DFT results

formula, space group, case, method, remark, result
initially clean Al(111) with 3.6 F atoms added per nm², -, "recoil ejection of F from the surface, kick along the outward normal to the F atom, which has 1 F-Al bond to the surface and is outermost, 0.83 nm² cell at 0 K", r2SCAN molecular dynamics, "this method missed its lab check on differences between elements' cohesive energies; the fragment may still share charge with the slab where its flight was stopped; from the kinematics of one elastic head-on hit from behind, so not a sputtering threshold", lowest helium ion kinetic energy that can impart the threshold recoil 13.4 eV; lowest neon ion kinetic energy that can impart the threshold recoil 7.72 eV; lowest argon ion kinetic energy that can impart the threshold recoil 8.83 eV; lowest krypton ion kinetic energy that can impart the threshold recoil 12.8 eV; lowest xenon ion kinetic energy that can impart the threshold recoil 17.5 eV; threshold electron energy for knock-on ejection 62.9 keV
hexagonal La2O3, -, "C_{O}, net spin 2 μB at charge +2 and 1 μB at charge +1", DD-r2SCAN, one charge is never the lowest (negative U), "mass-weighted structural difference ΔQ = (Σ mi ΔR_i²)^½ between charge states +2 and +1 3.17 amu^½ Å; largest atom displacement on changing charge state, +2/+1 0.28 angstrom"
MgZn7Se8, "F-43m, no. 216", "Ta_{i}, an ordered alloy", r2SCAN with HSE06 band edges, a lower state may be missing; such peaks were too low in GaN, emission peak energy for radiative hole capture in charge state +1 1.44 eV
a free-standing (100) film of 6 cation layers cut from polar orthorhombic (Pca21) ZrO2, -, "polar axis c, 1×2 cell, bare, doped with 1 N for O and 1 F for O per 51 Å² cell, dopants in the outermost cation layer", r2SCAN+rVV10, not checked against measurements, minimum N–F distance 3.06 angstrom; avg. bond-vector change (far from dopants) 0.01 angstrom